First-principles data

Task: estimate the HSE result for Al on Zr's site next to interstitial F in monoclinic ZrO2 (P21/c) (charge -1, spin 1/2, about C1 symmetry, nucleus: O with 3 Zr at 2.06 to 2.15 Å, 2.49 Å from the atom with the most spin) (remark: this charge is never the stable one).
Answer: principal ¹⁷O hyperfine value (smallest in size) -0.47 MHz, principal ¹⁷O hyperfine value (middle in size) -0.62 MHz, principal ¹⁷O hyperfine value (largest in size) -18.5 MHz and core-polarization part of the isotropic ¹⁷O hyperfine coupling 4.78 MHz

Task: estimate the HSE result for F on O's site next to interstitial H in θ-Al2O3 (C2/m) (charge +1, spin 1/2, on the O site with 3 Al at a mean 1.83 Å, about C1 symmetry, nucleus: O with 4 Al at 1.82 to 2.02 Å, 2.3 Å from the atom with the most spin) (remark: this charge is never the stable one).
Answer: principal ¹⁷O hyperfine value (smallest in size) -12.5 MHz, principal ¹⁷O hyperfine value (middle in size) -12.6 MHz, principal ¹⁷O hyperfine value (largest in size) -24.2 MHz and core-polarization part of the isotropic ¹⁷O hyperfine coupling 2.61 MHz

Q: What does HSE give for the Cu–Al complex (Cu(i)–Al(Hf)) in baddeleyite-type hafnium oxide (charge +3, spin 1/2, about C1 symmetry, nucleus: O with 3 Hf at 2.14 to 2.20 Å, with the most spin)?
A: The principal ¹⁷O hyperfine value (smallest in size) is 66.6 MHz, the principal ¹⁷O hyperfine value (middle in size) is 67.3 MHz, the principal ¹⁷O hyperfine value (largest in size) is -284 MHz and the core-polarization part of the isotropic ¹⁷O hyperfine coupling is 100 MHz.

Task: estimate the HSE result for F on O's site next to Y on Ti's site in anatase TiO2 (I41/amd) (charge +1, spin 1/2, about C2v symmetry, nucleus: O with 2 Ti at 2.13 to 2.14 Å and 1 Y at 2.33 Å, with the most spin) (remark: a lower, rearranged state exists).
Answer: principal ¹⁷O hyperfine value (smallest in size) 80.4 MHz, principal ¹⁷O hyperfine value (middle in size) 83.0 MHz, principal ¹⁷O hyperfine value (largest in size) -310 MHz and core-polarization part of the isotropic ¹⁷O hyperfine coupling 112 MHz

Task: estimate the HSE result for a Zr substitutional on Y (Zr(Y)) in cubic yttrium oxide (Ia-3) (charge 0, spin 1/2, on the Y site with 6 O at a mean 2.28 Å, about C3 symmetry, nucleus: O with 1 Zr at 2.25 Å and 3 Y at 2.29 to 2.33 Å, 2.25 Å from the atom with the most spin, mean of 3 alike).
Answer: principal ¹⁷O hyperfine value (smallest in size) -1.24 MHz, principal ¹⁷O hyperfine value (middle in size) -1.54 MHz, principal ¹⁷O hyperfine value (largest in size) -5.69 MHz and core-polarization part of the isotropic ¹⁷O hyperfine coupling 0.67 MHz

Q: What does HSE give for the H–La complex (H(i)–La(Zr)) in ordered Hf0.5Zr0.5O2 (Pc) (polar orthorhombic phase, Hf and Zr in alternate (001) planes, charge +1, spin 1/2, about C1 symmetry, nucleus: O with 1 O at 2.07 Å, 1 Hf at 2.08 Å, 1 Zr at 2.12 Å and 1 La at 2.31 Å, with the most spin) (remark: a lower, rearranged state exists)?
A: The principal ¹⁷O hyperfine value (smallest in size) is 24.7 MHz, the principal ¹⁷O hyperfine value (middle in size) is 25.6 MHz, the principal ¹⁷O hyperfine value (largest in size) is -233 MHz and the core-polarization part of the isotropic ¹⁷O hyperfine coupling is 73.9 MHz.